Calculated properties

compound	symmetry	case	method	ionization potential [eV]
Al₂GeSe₄	P3̄m1	(0001) surface	r²SCAN+D4	4.73
Ra₃GaN₃	Pnma	(011) surface	r2SCAN	1.90
Na₂PdSe₂	Immm	(110) surface	r²SCAN+rVV10	4.50
Ca₁₅Mg₆Sb₄As₂S₁₂	C2/m	(001) surface	r²SCAN+rVV10	3.73
GeS₂	Ibam	(110) surface	r2SCAN	6.66
monoclinic Ba₂BiTaO₆	-	(112̄) surface	r2SCAN	5.62
InAlCl₄	Pnma	(210) surface	r2SCAN	7.17
P2O5	P41212	(100) surface	r2SCAN	9.82
Y7As3Se6	C2/m	(100) surface	r²SCAN+rVV10	4.64
In₂(CN₂)₃	R3̄c	(011̄2) surface	r²SCAN+rVV10	6.64
TlNi2GeO3(AsO4)	R-3	(0001) surface	r²SCAN+U	5.75
YCdAsSe	C2/m	(10-2) surface	r²SCAN+rVV10	5.00
K₅Tl₃O	Immm	(011) surface	r²SCAN+rVV10	2.32
SnTe	P2₁3	(110) surface	r²SCAN+rVV10	4.84
TiW₂O₆	Pbcn	(001) surface	r2SCAN	4.59
TaS₂Cl₂	C2/m	(001) surface	r²SCAN+D4	5.54